Calculated properties

Sr2HgO2Br2 (space group C2/m) by WC (remark: doubtful) -> directionally averaged hole effective mass (harmonic mean) 2.250 m0
ZrHf2SSe5 (space group P3m1, #156) by r2SCAN+rVV10 -> directionally averaged hole effective mass (harmonic mean) 0.284 m0
HfSi3C4 (space group Amm2) by r2SCAN -> directionally averaged hole effective mass (harmonic mean) 1.430 m0
Sr2YNbO6 (space group C2/m) by vdW-DF-cx (remark: doubtful) -> directionally averaged hole effective mass (harmonic mean) 2.391 m0
SrInAlTeSe3 (space group Aem2, #39) by PBEsol (remark: doubtful) -> directionally averaged hole effective mass (harmonic mean) 0.790 m0
Na2Al2Se3S (space group P1) by MVS -> directionally averaged hole effective mass (harmonic mean) 1.726 m0
SrTaNO2 (space group I4cm, #108) by PBEsol+U -> directionally averaged hole effective mass (harmonic mean) 0.481 m0
Ba4Sr2Te3S3 (space group Cm, #8) by LDA -> directionally averaged hole effective mass (harmonic mean) 0.413 m0
Ba2SrO3 (space group Cmcm, #63) by PBEsol (remark: doubtful) -> directionally averaged hole effective mass (harmonic mean) 1.153 m0
Cd4SSeTe2 (space group I-42m, #121) by TASK -> directionally averaged hole effective mass (harmonic mean) 0.325 m0
K3H2Br (space group P-3m1, #164) by PBEsol (remark: doubtful) -> directionally averaged hole effective mass (harmonic mean) 4.196 m0
KCaClBr2 (space group Cmcm, #63) by r2SCAN+D3(BJ) -> directionally averaged hole effective mass (harmonic mean) 1.373 m0
K2LiSb (space group F-43m, #216) by vdW-DF-cx -> directionally averaged hole effective mass (harmonic mean) 0.386 m0
CaSiN2 (space group I-42d) by LDA -> directionally averaged hole effective mass (harmonic mean) 1.211 m0
Hg3GeS4 (space group P1, #1) by HSE06+D3(BJ) (remark: doubtful) -> directionally averaged hole effective mass (harmonic mean) 1.448 m0
Sc2CF2 (space group R-3m) by r2SCAN+D3(BJ) (remark: doubtful) -> directionally averaged hole effective mass (harmonic mean) 1.078 m0
CsCuI2 (space group P4/nmm, #129) by MS0 -> directionally averaged hole effective mass (harmonic mean) 0.704 m0
ScInN2 (space group P4/nmm, #129) by MS-PBEl -> directionally averaged hole effective mass (harmonic mean) 0.485 m0
BaGa2Te4 (space group P4/nbm, #125) by PBEsol (remark: doubtful: the gap is so narrow that the bands may be inverted) -> directionally averaged hole effective mass (harmonic mean) 0.263 m0
K2CdSiSe4 (space group I-4, #82) by r2SCAN (remark: doubtful) -> directionally averaged hole effective mass (harmonic mean) 1.826 m0
Sc5AlN6 (space group Cmmm, #65) by r2SCAN+D3(BJ)-ATM -> directionally averaged hole effective mass (harmonic mean) 0.347 m0
LiInO2 (space group I-42d, #122) by BLYP -> directionally averaged hole effective mass (harmonic mean) 0.903 m0
K2HfF4BrCl (space group Cm, #8) by vdW-DF3-opt1 (remark: doubtful) -> directionally averaged hole effective mass (harmonic mean) 3.397 m0
CdBe2Zn2Se5 (space group R3m, #160) by TASK -> directionally averaged hole effective mass (harmonic mean) 0.585 m0
SnGe4O9 (space group C2, #5) by PBEsol (remark: doubtful) -> directionally averaged hole effective mass (harmonic mean) 2.718 m0
Cd3ZnSTe3 (space group Amm2, #38) by HISS -> directionally averaged hole effective mass (harmonic mean) 0.262 m0
Pb2InO3F (space group P4/nmm, #129) by HISS (remark: doubtful) -> directionally averaged hole effective mass (harmonic mean) 0.719 m0
LuGaAl2S6 (space group R3m, #160) by r2SCAN -> directionally averaged hole effective mass (harmonic mean) 0.703 m0
Na3TeO4Cl (space group P-43m, #215) by MVS (remark: doubtful) -> directionally averaged hole effective mass (harmonic mean) 3.338 m0
CsMg4Bi3 (space group P4/mmm) by PBEsol -> directionally averaged hole effective mass (harmonic mean) 0.155 m0, isotropic shear modulus μ (Hill approximation) 14.21 GPa, polycrystalline Young's modulus (Hill) 35.01 GPa, elastic constant C11 54.59 GPa, elastic constant C12 9.46 GPa
SrCaAuAs (space group F-43m, #216) by PBEsol (remark: doubtful: the gap is so narrow that the bands may be inverted) -> directionally averaged hole effective mass (harmonic mean) 0.119 m0
Ag2Cu2TiS4 (space group I-42m, #121) by MS-PBEl -> directionally averaged hole effective mass (harmonic mean) 1.182 m0